Computed values

- ZnPbTi4N2 [P-6m2], neutral Ti vacancy (site 1 of 2), 32-atom cell, from the pure elements: BEEF-vdW (remark: doubtful: it includes the strain energy of another functional's geometry) formation energy 2.98 eV
- CrCo4Ga3 [P4/mmm], neutral Co-on-Cr antisite, 32-atom cell, from the pure elements: TM (remark: doubtful: it includes the strain energy of another functional's geometry) formation energy 0.36 eV
- ZrTaIr₆ [P4/mmm], neutral antisite Zr on the Ir sublattice (site 1 of 2), 32-atom host supercell, chemical potentials taken from the elemental phases: MACE-MPA-0 (machine-learned potential) formation energy 1.07 eV
- KNa2PO3S [Cm], neutral K vacancy, 32-atom cell, from the pure elements: DFT (PBEsol) formation energy 3.73 eV
- NaY3SiS7 [P63], neutral Si interstitial, 24-atom cell, from the pure elements: DFT-LDA (remark: doubtful: it includes the strain energy of another functional's geometry) formation energy 2.80 eV
- ordered Sn₀.₂₅Ge₀.₁₂₅Si₀.₆₂₅ [Cmm2], neutral Ge monovacancy, 32-atom host supercell, chemical potentials taken from the elemental phases: PET-OMat-S (machine-learned potential) formation energy 2.05 eV
- Y8Ge5Te [I-4], neutral Te interstitial, 28-atom cell, from the pure elements: DFT (PBEsol) formation energy 0.59 eV
- Pd2CuSn [P4/mmm], neutral Sn-on-Cu antisite, 32-atom cell, from the pure elements: HSE06 hybrid DFT (remark: doubtful: it includes the strain energy of another functional's geometry) formation energy 0.83 eV
- Ca4MgGa3 [P4/mmm], neutral Ga vacancy (site 3 of 3), 32-atom cell, from the pure elements: r²SCAN+SOC formation energy 1.00 eV
- ordered Cd₀.₅Hg₀.₂₅Zn₀.₂₅Se [P4̄m2], neutral Cd monovacancy, 32-atom host supercell, chemical potentials taken from the elemental phases: optB88-vdW (remark: doubtful: it includes the strain energy of another functional's geometry) formation energy 2.64 eV
- Y₅Sb₃ [P6₃/mcm], neutral Y monovacancy (8-fold site), supercell of 32 atoms, under antimony-rich conditions: SOGGA11 (remark: doubtful: it includes the strain energy of another functional's geometry) formation energy -0.97 eV
- Mg₃YCu₈ [P1], neutral Cu monovacancy (site 3 of 4), 36-atom host supercell, chemical potentials taken from the elemental phases: optB88-vdW (remark: doubtful: it includes the strain energy of another functional's geometry) formation energy 1.25 eV
- α-osmium tetraphosphide, neutral interstitial Li, supercell of 30 atoms, under phosphorus-rich conditions: DFT (PBEsol) formation energy 1.11 eV
- Ta₂Sn₃S₂Se₈ [P3m1], neutral Se monovacancy (site 3 of 8), 45-atom host supercell, chemical potentials taken from the elemental phases: HSE06+D3(BJ) (remark: doubtful: it includes the strain energy of another functional's geometry) formation energy 2.43 eV
- cubic hafnium(IV) nitride, neutral N monovacancy, supercell of 28 atoms, under nitrogen-rich conditions: SevenNet-l3i5 (machine-learned potential) formation energy 2.32 eV
- AlB₅P₅As [Pm], neutral P monovacancy (site 2 of 5), 24-atom host supercell, chemical potentials taken from the elemental phases: revTPSS (remark: doubtful: it includes the strain energy of another functional's geometry) formation energy 4.47 eV
- MgCd3Te4 [I-42m], neutral Cd vacancy (site 2 of 2), 32-atom cell, from the pure elements: r²SCAN+rVV10 (remark: doubtful: it includes the strain energy of another functional's geometry) formation energy 3.07 eV
- Y₃PdNiCuAl₃ [P3], neutral Y monovacancy, 27-atom host supercell, chemical potentials taken from the elemental phases: HSE06 hybrid DFT (remark: doubtful: it includes the strain energy of another functional's geometry) formation energy 3.48 eV
- Sc₃MoN₄ [P2/c], neutral Mo monovacancy, 32-atom host supercell, chemical potentials taken from the elemental phases: r²SCAN+SOC (remark: doubtful: it includes the strain energy of another functional's geometry) formation energy 3.05 eV
- HfCo₃Al₂ [P3̄m1], neutral Hf monovacancy, 36-atom host supercell, chemical potentials taken from the elemental phases: BEEF-vdW (remark: doubtful: it includes the strain energy of another functional's geometry) formation energy 3.23 eV
- Ag2In2SO3 [Pm], neutral Ag vacancy (next to 2 O), 32-atom cell, from the pure elements: SevenNet-l3i5 (machine-learned potential) formation energy 0.28 eV
- Nb₃Se₅ [P1], neutral Nb monovacancy (site 5 of 6), supercell of 48 atoms, under niobium-rich conditions: OFR2 (remark: doubtful: it includes the strain energy of another functional's geometry) formation energy 3.74 eV
- TiTaRu₆ [P4/mmm], neutral Ta monovacancy, 32-atom host supercell, chemical potentials taken from the elemental phases: r2SCAN meta-GGA formation energy 3.70 eV
- ordered Ba₀.₅Sr₀.₂₅Ca₀.₂₅ [F4̄3m], neutral antisite Ba on the Sr sublattice, 32-atom host supercell, chemical potentials taken from the elemental phases: r2SCAN meta-GGA formation energy 0.10 eV